Calculated properties

Crystal  Space group  Case  Method  Remark  Result
RbScS2  R-3m  (11-20) surface, 5.7 Å film  hybrid DFT (HSE06)  -  computed direct gap E$_{g}$,dir 2.655 eV
Hf$_{5}$NbFe$_{4}$(110)  P4/mmm, no. 123  8.8 Å film  PET-OMat-S (machine-learned potential)  -  E$_{surf}$ 1.9 J m⁻²
KAgRuF$_{6}$  P312, no. 149  $\mathrm{He_{i}}^{0}$ defect, 27-atom cell  r2SCAN+rVV10  -  total spin moment per cell 6 μ_B
SrNi$_{2}$Si$_{2}$N  I4/mmm, no. 139  $\mathrm{Si_{Ni}}^{0}$ defect, 30-atom cell, from the pure elements  DFT (LDA)  doubtful: it includes the strain energy of another functional's geometry  formation energy 1.0 eV
LiF$_{2}$H(10$\bar{1}$0)  R$\bar{3}$m, no. 166  5.2 Å film  vdW-DF2  -  E$_{surf}$ 0.6 J m⁻²
Lu$_{3}$ScHfN$_{4}$  Cm, no. 8  -  DFT-PBEsol  -  volume 14 Å3/atom
Ca$_{2}$Pd$_{3}$(101)  P4/mbm, no. 127  10.7 Å film  DFT-PBEsol  -  E$_{surf}$ 1.0 J m⁻²
IrPtSn$_{4}$(101)  P4/mmm, no. 123  7.4 Å film  hybrid DFT (HSE06)  -  N(E) within ~0.2 eV of E$_{F}$ 0.285 states/eV per atom
CrIrNi  P2$_{1}$/m, no. 11  -  DFT-PBEsol  -  volume 12 Å3/atom
Sc$_{3}$Au$_{2}$Cu(110)  P4/mmm, no. 123  7.0 Å film  r2SCAN+rVV10+SOC  -  computed E$_{gap}$ 0.0 eV
A15 Nb$_{3}$In  -  substitutional vanadium on the indium site, 1 in 8  hybrid DFT (HSE06)  -  substitution energy E$_{sub}$ -0.5 eV
CaMg$_{2}$Cu$_{2}$(010)  Cmc2$_{1}$, no. 36  9.0 Å film  hybrid DFT (HSE06)  -  computed E$_{gap}$ 0.0 eV